Simulation summary

Zn2VO4 (zinc vanadium oxide) [Imma, orthorhombic]
functional: r2SCAN+U
shear modulus: 63 GPa
E: 168 GPa

BiGeSbO5 [Cc, monoclinic]
functional: r2SCAN+rVV10
shear modulus: 35 GPa
E: 93 GPa

CaHfV2O8 [I-4]
functional: r²SCAN
shear modulus: 64 GPa
E: 170 GPa

BOF [Pbca, orthorhombic]
functional: r²SCAN
shear modulus: 36 GPa
E: 81 GPa

Tl2PdAs4Se6S2 [P-1, triclinic]
functional: r2SCAN+rVV10
shear modulus: 9 GPa
E: 24 GPa

MnFeGe2 (manganese iron germanide) [P21, monoclinic]
functional: r²SCAN
shear modulus: 51 GPa
E: 130 GPa

LiGe3N4 [Pca21, orthorhombic]
functional: r2SCAN+rVV10
shear modulus: 87 GPa
E: 213 GPa

MnCoSi4 (manganese cobalt silicide) [C2/m, monoclinic]
functional: r²SCAN
shear modulus: 134 GPa
E: 326 GPa